Computed values

| compound | space group | functional | result |
|---|---|---|---|
| Al1 Ga2 Zr1 | No. 119 | DFT-r2SCAN | states at the Fermi level 0.27 per eV per atom |
| Tl2PuSnS4 | P2/m | r²SCAN+rVV10 | magnetic moment 0.0 μB per atom |
| Au1 La2 Sn1 | No. 38 | DFT-r2SCAN | shear modulus 24.7 GPa; Young's modulus 65.1 GPa; Poisson ratio 0.32; density 8.10 g/cm³; hydrostatic bulk modulus 60.2 GPa; universal anisotropy index 0.64 |
| C₄H₇CdIN₂OS₂ | No. 14 | r²SCAN+rVV10 | bulk over shear modulus 2.13; longitudinal sound speed 2.94 km/s; transverse sound speed 1.58 km/s; mean sound speed 1.76 km/s; Debye temperature 219 K; minimum lattice thermal conductivity 0.59 W/(m K) |